Calculated properties

crystal  case  theory  remark  result
W on the Ru site at the coincidence interface between RuAl(110) and O-terminated α-quartz SiO2(0001)  one impurity atom per 1.26 nm², near-coincidence match of 10:6 surface cells, in-plane rotation 0°, misfit accommodated by straining SiO2 1.1% and -1%  RPBE  not checked against measurements; an idealized interface, with no sites tried inside the SiO2; the partner has distorted; the host has moments that may be an artifact; the interface was relaxed in a higher electronic state  energy of the solute at its most stable segregation site minus that on a substitutional site in bulk RuAl -2.35 eV
Ta substituting for Ru at the Σ3 (111)[1-10] symmetric tilt grain boundary in RuAl with the CsCl structure  areal solute density 1/0.62 nm⁻²  r2SCAN  not checked against measurements  energy of the solute at its most stable segregation site minus that on a substitutional site in bulk RuAl -0.45 eV
Ru-site W at the commensurate RuAl(110)/TiN(111) heterointerface, Ti-terminated on the TiN side  on the most strongly compressed Ru site, 1.64 nm²/solute, 13:21 matched surface cells, rotated 11.3°, TiN strained by 1.7%/-1.2%  r2SCAN  not checked against measurements; an idealized interface, with no sites tried inside the TiN  solute binding energy relative to a substitutional site in bulk RuAl, negative if bound 0.21 eV